Calculated properties

When the (11-20) facet of YInTeSe (space group R3m, #160) (t_film = 8.4 Å) is calculated with PBEsol, the VBM depth below vacuum is 4.15 eV.
We ran PBEsol on an isolated sheet of HfSe3 and found that its VBM depth below vacuum is 5.17 eV.